DFT (r2SCAN) run on a-In-Zn-O (cation ratio In:Zn = 1:2), Zn atom (bonded to 4 O; 3.22 Å from the defect) (the lower in coupling of 2 such) at an O vacancy (charge 0; the missing O was bonded to 2 In and 2 Zn; nearest metals In at 1.7 Å, Zn at 2.1 Å, Zn at 2.4 Å, In at 2.6 Å and Zn at 3.2 Å) (remark: such values missed their lab check; a learned potential made the glass; it may ionize in a larger cell; the sign means little, as η is near 1) finished: quadrupole coupling C_Q of ⁶⁷Zn = -18.7 MHz, field-gradient asymmetry η = 0.90
HSE06 on r2SCAN geometries run on a-Ga-Zn-O (cation ratio Ga:Zn = 1:1), Ga atom (bonded to 5 O; 3.85 Å from the defect) at interstitial H (charge -1; as H on metal; nearest metals Zn at 1.6 Å, Zn at 1.7 Å, Ga at 3.2 Å, Ga at 3.2 Å and Ga at 3.5 Å) (remark: such values missed their lab check; a learned potential made the glass; usually not the lowest form at this charge; includes a lasting rearrangement of the glass) finished: quadrupole coupling C_Q of ⁷¹Ga = 10.9 MHz
LAK on r2SCAN geometries run on amorphous oxide with a metal composition of In:Ga:Zn = 4:1:1, In atom (bonded to 5 O; 3.12 Å from the defect) at interstitial H (charge -1; as H on metal; nearest metals Zn at 1.7 Å, In at 1.9 Å, In at 3.1 Å, Zn at 3.2 Å and In at 3.2 Å) (remark: such values missed their lab check, which had only other elements; a learned potential made the glass; usually not the lowest form at this charge) finished: quadrupole coupling C_Q of ¹¹⁵In = 66 MHz
hybrid DFT (HSE06) run on baddeleyite-type hafnium(IV) oxide, Zr_Hf-Cu_i, charge 0, spin 1/2, about C1 symmetry, nucleus: Hf with 7 O at 2.07 to 2.27 Å and 1 Cu at 2.72 Å, 3.39 Å from the atom with the most spin (remark: hardly checked against measurements for such a metal; this charge is never the stable one; the isotropic part lacks core polarization) finished: principal ¹⁷⁷Hf hyperfine value (smallest in size) = -3.80 MHz, principal ¹⁷⁷Hf hyperfine value (middle in size) = -10.6 MHz, principal ¹⁷⁷Hf hyperfine value (largest in size) = -12.8 MHz
rev-vdW-DF2 run on α-cristobalite SiO2(101) with 4.9 single silanols per nm², band of the C-C stretch of CH3 bonded to C (mixed with the C-C stretch of CH2 bonded to C and Si; one mode per cell) at the reacting site after the step O-H* + Si(nPr)Cl3 → O-Si(nPr)Cl2* + HCl, 1.6 nm² cell (remark: such values missed their lab check in r2SCAN+rVV10; the product may have lower forms) finished: harmonic wavenumber = 1022 cm-1
DFT (r2SCAN) run on a-In-Zn-O (cation ratio In:Zn = 2:1), O atom (bonded to 2 In and 2 Zn; 3.57 Å from the defect) at an O vacancy holding one H (charge -1; as H on metal; the missing O was bonded to 3 In; nearest metals In at 1.8 Å, In at 2.1 Å, In at 2.7 Å, In at 3.5 Å and In at 3.6 Å) (remark: such values missed their lab check; a learned potential made the glass; it may ionize in a larger cell; metals trap two of the electrons, and in HSE06 such forms are almost never as stable as charge +1; the sign means little, as η is near 1) finished: quadrupole coupling C_Q of ¹⁷O = -3.51 MHz, field-gradient asymmetry η = 0.96
LAK on r2SCAN geometries run on a-In-Ga-O (cation ratio In:Ga = 1:1), O atom (bonded to 2 In and 1 Ga at 1.82 to 2.29 Å), defect-free, quenched sample 8 (remark: such values missed their lab check; a learned potential made the glass) finished: quadrupole coupling C_Q of ¹⁷O = 4.27 MHz
r2SCAN+rVV10//rev-vdW-DF2 run on SiClI(ads) → SiCl(ads) + I(ads) on C54-TiSi2(131) (Si/Ti termination, a < b < c) (remark: not checked against measurements) finished: reaction energy (each species adsorbed separately) = -0.05 eV
PBEsol on HSE06 geometries run on amorphous Al2O3 on the (001) surface of bixbyite In2O3, O vacancy (charge +2; 0.1 Å into the amorphous Al2O3 from the interface; nearest its centre are O at 1.9 Å, Al at 1.9 Å and O at 2.1 Å) in a stack (remark: atoms' shifts narrowly missed their lab check; one small model of the interface; includes a wider rearrangement of the stack) finished: initial-state O 1s binding-energy shift caused by the defect (one atom 2.5 Å from the defect's centre) = -0.79 eV, initial-state Al 2p binding-energy shift caused by the defect (one atom 2.7 Å from the defect's centre) = 0.17 eV, initial-state O 1s binding-energy shift caused by the defect (one atom 2.9 Å from the defect's centre) = 0.55 eV, initial-state O 1s binding-energy shift caused by the defect (one atom 3.1 Å from the defect's centre, the 3rd highest in value of 3 sorts there) = -0.02 eV, initial-state O 1s binding-energy shift caused by the defect (one atom 3.1 Å from the defect's centre, the 2nd highest in value of 3 sorts there) = 0.10 eV, initial-state O 1s binding-energy shift caused by the defect (one atom 3.1 Å from the defect's centre, the highest in value of 3 sorts there) = 0.84 eV
G0W0@ωB97X-D3(BJ)//ωB97X-D3(BJ) run on gaseous GaMe(nPr), name: methyl(propyl)gallium (remark: not checked against measurements) finished: binding energy of occupied level 1 (counted from the highest, with levels of like energy grouped) = 7.0 eV, binding energy of occupied level 2 (counted from the highest, with levels of like energy grouped) = 9.2 eV, binding energy of occupied level 3 (counted from the highest, with levels of like energy grouped) = 9.7 eV, binding energy of occupied level 4 (counted from the highest, with levels of like energy grouped) = 12.2 eV, binding energy of occupied level 5 (counted from the highest, with levels of like energy grouped) = 12.3 eV, binding energy of occupied level 6 (counted from the highest, with levels of like energy grouped) = 12.8 eV
r2SCAN with HSE06 band edges run on Ga3AlP4 [P-43m], Fe_Al, an ordered alloy (remark: such peaks were too low in GaN; this method missed its lab check on levels) finished: emission peak if radiative (electron capture at charge 0) = 1.10 eV
r2SCAN with a full core hole run on amorphous oxide with a metal composition of In:Ga:Zn = 1:3:2, O atom (neighbours Zn at 1.98 Å (which has 4 O), Zn at 2.02 Å (5 O), Ga at 2.03 Å (5 O), In at 2.07 Å (4 O)), defect-free, quenched sample 7, 1 eV broadening, energy scale calibrated to ZnO's measured peak (remark: not checked against measurements; a learned potential made the glass) finished: peak cross-section of the O K-edge absorption (1st of 4 peaks) = 0.97 Mb, peak cross-section of the O K-edge absorption (2nd of 4 peaks) = 0.71 Mb, peak cross-section of the O K-edge absorption (3rd of 4 peaks) = 0.69 Mb, peak cross-section of the O K-edge absorption (4th of 4 peaks) = 0.62 Mb